{"compound": "NaBeP (sodium beryllium phosphide)", "space_group": "P63/mmc", "system": "(11-20) surface, 7.3 Å thin film", "method": "hybrid DFT (HSE06)", "surface energy [J/m²]": 0.99}
{"compound": "D024 TiPt3", "system": "(0001) surface, 15.7 Å thin film", "method": "DFT (r2SCAN)", "surface energy [J/m²]": 1.97}